Computed values

When an In atom (bonded to 6 O at 2.07 to 2.44 Å) in non-crystalline In-Ga oxide of metal composition In:Ga = 1:5 (defect-free, quenched sample 5) is calculated with LAK on r2SCAN geometries (remark: such values missed their lab check, which had only other elements; a learned potential made the glass), the ¹¹⁵In C_Q is 335 MHz.
We ran LAK on r2SCAN geometries on an In atom (bonded to 5 O at 2.07 to 2.15 Å) in amorphous In-Zn oxide (In:Zn = 5:1) (defect-free, quenched sample 3) (remark: such values missed their lab check, which had only other elements; a learned potential made the glass) and found that its ¹¹⁵In C_Q is 190 MHz.
When an In atom (with a share of the trapped electrons; neighbours O at 2.10, 2.17, 2.24, 2.37 and 2.49 Å; nearest metal In at 3.07 Å; 1.82 Å from the defect) at an O vacancy with one H 2.2 Å away (charge -1; as H on metal; the missing O was bonded to 2 In and 1 Zn; the metals nearest to the vacant site are In at 1.6 Å, In at 1.8 Å, Zn at 2.3 Å, In at 3.2 Å and In at 3.3 Å) in non-crystalline In-Zn oxide of metal composition In:Zn = 1:1 is calculated with DFT (r2SCAN) (remark: such values missed their lab check, which had only other elements; a learned potential made the glass; the structure isn't a minimum in HSE06; it may ionize in a larger cell; metals trap two of the electrons, and in HSE06 such forms are almost never as stable as charge +1), the ¹¹⁵In C_Q is -239 MHz and the asymmetry parameter of the nuclear quadrupole interaction is 0.77.
When an In atom (bonded to 5 O at 2.09 to 2.32 Å) in amorphous 4:1:1 indium-gallium-zinc oxide (defect-free, quenched sample 5) is calculated with LAK on r2SCAN geometries (remark: such values missed their lab check, which had only other elements; a learned potential made the glass), the ¹¹⁵In C_Q is -213 MHz.
We ran LAK on r2SCAN geometries on an In atom (bonded to 5 O at 2.12 to 2.34 Å) in non-crystalline In-Zn oxide of metal composition In:Zn = 1:2 (defect-free, quenched sample 7) (remark: such values missed their lab check, which had only other elements; a learned potential made the glass) and found that its ¹¹⁵In C_Q is 238 MHz.
We ran LAK on r2SCAN geometries on an In atom (bonded to 6 O; 2.48 Å from the defect) at an O vacancy (charge +2; the missing O was bonded to 2 In and 1 Ga; nearest metals Ga at 2.0 Å, In at 2.3 Å, In at 2.5 Å, Ga at 2.7 Å and In at 3.0 Å) in non-crystalline In-Ga oxide of metal composition In:Ga = 2:1 (remark: such values missed their lab check, which had only other elements; a learned potential made the glass) and found that its ¹¹⁵In C_Q is -231 MHz.
We ran DFT (r2SCAN) on an In atom (with a share of the trapped electrons; neighbours O at 2.04, 2.17 and 2.20 Å; nearest metal Ga at 2.85 Å; 1.79 Å from the defect) at an O vacancy (charge 0; the missing O was bonded to 1 In, 1 Ga and 1 Zn; nearest metals Ga at 1.7 Å, In at 1.8 Å, Zn at 1.9 Å, Ga at 3.7 Å and In at 4.0 Å) in amorphous In-Ga-Zn oxide (In:Ga:Zn = 1:2:1) (remark: such values missed their lab check, which had only other elements; a learned potential made the glass; the sign means little, as η is near 1) and found that its ¹¹⁵In C_Q is -331 MHz and its asymmetry parameter of the nuclear quadrupole interaction is 0.93.
We ran HSE06 on r2SCAN geometries on an In atom (bonded to 5 O; 2.58 Å from the defect) at an O vacancy (charge +2; the missing O was bonded to 2 In and 2 Zn; nearest metals Zn at 2.3 Å, Zn at 2.4 Å, In at 2.5 Å, In at 2.6 Å and Zn at 2.9 Å) in amorphous In-Zn oxide (In:Zn = 1:3) (remark: such values missed their lab check, which had only other elements; a learned potential made the glass) and found that its ¹¹⁵In C_Q is -289 MHz.
When an In atom (bonded to 5 O; 3.67 Å from the defect) at an O vacancy holding one H (charge +1; as H on metal; the missing O was bonded to 3 Ga; nearest metals Ga at 1.8 Å, Ga at 2.0 Å, Ga at 2.5 Å, Ga at 3.4 Å and In at 3.6 Å) in amorphous In-Ga-Zn oxide (In:Ga:Zn = 1:4:1) is calculated with HSE06 on r2SCAN geometries (remark: such values missed their lab check, which had only other elements; a learned potential made the glass), the ¹¹⁵In C_Q is -320 MHz.
We ran r2SCAN with semicore states on an In atom (bonded to 6 O at 2.07 to 2.64 Å) in amorphous 5:1:3 indium-gallium-zinc oxide (defect-free, quenched sample 6) (remark: such values missed their lab check, which had only other elements; a learned potential made the glass) and found that its ¹¹⁵In C_Q is 256 MHz.
When an In atom (bonded to 5 O; 2.56 Å from the defect) at an O vacancy with one H 3.9 Å away (charge -1; as H on metal; the missing O was bonded to 2 In and 1 Ga; the metals nearest to the vacant site are In at 1.6 Å, In at 2.0 Å, In at 2.9 Å, In at 3.5 Å and Ga at 3.5 Å) in amorphous InGaZnO4 of low density (5.24 g/cm³) is calculated with DFT (r2SCAN) (remark: such values missed their lab check, which had only other elements; a learned potential made the glass; metals trap two of the electrons, and in HSE06 such forms are almost never as stable as charge +1), the ¹¹⁵In C_Q is 340 MHz and the asymmetry parameter of the nuclear quadrupole interaction is 0.48.
We ran LAK on r2SCAN geometries on an In atom (bonded to 5 O; 1.89 Å from the defect) at an O vacancy (charge +2; the missing O was bonded to 1 In, 2 Ga and 1 Zn; nearest metals In at 1.9 Å, Ga at 2.2 Å, Zn at 2.2 Å, Ga at 2.3 Å and Zn at 2.9 Å) in amorphous 2:1:1 indium-gallium-zinc oxide (remark: such values missed their lab check, which had only other elements; a learned potential made the glass) and found that its ¹¹⁵In C_Q is 249 MHz.
We ran HSE06 on r2SCAN geometries on an In atom (bonded to 5 O; to 6 O without the defect; 2.00 Å from the defect) at an O vacancy (charge 0; the missing O was bonded to 4 In; nearest metals In at 2.0 Å, In at 2.0 Å, In at 2.5 Å, In at 2.6 Å and In at 3.3 Å) in non-crystalline In-Zn oxide of metal composition In:Zn = 2:1 (remark: such values missed their lab check, which had only other elements; a learned potential made the glass; it may ionize in a larger cell; includes a lasting rearrangement of the glass) and found that its ¹¹⁵In C_Q is 141 MHz.
When an In atom (bonded to 5 O; 3.01 Å from the defect) at an O vacancy holding one H (charge -1; as H on metal; the missing O was bonded to 3 In and 1 Ga; nearest metals In at 1.8 Å, Ga at 1.9 Å, In at 2.4 Å, In at 2.8 Å and In at 3.4 Å) in amorphous 10:1:1 indium-gallium-zinc oxide is calculated with DFT (r2SCAN) (remark: such values missed their lab check, which had only other elements; a learned potential made the glass; it may ionize in a larger cell; metals trap two of the electrons, and in HSE06 such forms are almost never as stable as charge +1), the ¹¹⁵In C_Q is -165 MHz and the asymmetry parameter of the nuclear quadrupole interaction is 0.70.
When an In atom (bonded to 6 O; 3.81 Å from the defect) at an O vacancy holding one H (charge -1; as H on metal; the missing O was bonded to 1 In, 1 Ga and 1 Zn; nearest metals Zn at 1.9 Å, Ga at 1.9 Å, In at 2.2 Å, Ga at 3.2 Å and In at 3.7 Å) in amorphous 3:2:1 indium-gallium-zinc oxide is calculated with HSE06 on r2SCAN geometries (remark: such values missed their lab check, which had only other elements; a learned potential made the glass; metals trap two of the electrons, and in HSE06 such forms are almost never as stable as charge +1), the ¹¹⁵In C_Q is 280 MHz.
We ran LAK on r2SCAN geometries on an In atom (neighbours O at 2.12, 2.12, 2.14, 2.14 and 2.18 Å; nearest metal Ga at 3.27 Å; 2.84 Å from the defect) at interstitial H (charge +1; as a hydroxyl; nearest metals In at 2.4 Å, In at 2.6 Å, Ga at 2.8 Å, In at 2.8 Å and In at 3.0 Å) in non-crystalline In-Ga oxide of metal composition In:Ga = 3:1 (remark: such values missed their lab check, which had only other elements; a learned potential made the glass; includes a lasting rearrangement of the glass) and found that its ¹¹⁵In C_Q is 281 MHz and its asymmetry parameter of the nuclear quadrupole interaction is 0.28.